Compound	Space group	Case	Method	Remark	Change in rigid work of separation per Ta atom relative to the pure crystal [eV]	Peak cohesive stress in unrelaxed cleavage, approximated by the stress at r2SCAN's peak-stress opening [GPa]	Relative change in maximum cleavage stress with respect to the pristine crystal, estimated at the separation where the r²SCAN traction peaks [%]
elemental ruthenium	P6<sub>3</sub>/mmc, #194	(0001) cleavage through a layer of substitutional Ta on Ru sites, 1 Ta per 4 primitive in-plane unit cells (planar density 3.95 × 10¹⁴ cm⁻²), electrically neutral cell, fracture plane between layers initially 2.13 Å apart	PBEsol on rescaled r²SCAN geometries	not checked against measurements	-0.11	41.1	-2.3